rhombohedral Sb2Te3 (antimony tritelluride) (space group R-3m), atomically thin sheet, layer count 3
functional: r²SCAN
electron affinity: 4.23 eV

WS2, sheet
functional: GGA-PBEsol
ionization potential: 5.74 eV

Sn2SSe (space group P21/m), sheet, 1 layer
functional: HSE03
computed band gap: 1.34 eV

hexagonal ordered W0.75Mo0.25S2 (space group P-6m2), Sb-on-S substitution (site 2 of 4), on 1 of 24 sublattice sites
functional: r2SCAN+D3(BJ)
remark: doubtful: the moment doesn't fit the electron count, so bands are partly filled on this k-mesh
net spin moment of the cell: 0.875 μB
largest spin moment on one atom: 0.131 μB

orthorhombic TiIrSi2 (space group Pmc21)
functional: GGA-PBE
energy of formation: -0.53 eV per atom

cubic Si7C (space group P-43m), neutral Cu interstitial, cell size N_atoms = 32
functional: SCAN
density of states within about 0.4 eV of the Fermi level: 0.132 states/eV per atom

tetragonal HfZrSiGeO8 (space group I-4m2), neutral vacant O site (next to 1 Ge), supercell size: 36 atoms, reference: pure elements
functional: GGA-PBE
remark: doubtful: it includes the strain energy of another functional's geometry
defect formation energy: 3.34 eV

trigonal WCrS2Se2 (space group P3m1), -2% biaxial strain in the (0001) plane
functional: HSE
computed widest gap near the Fermi level: 0.857 eV
computed gap between filled and empty levels: 0.857 eV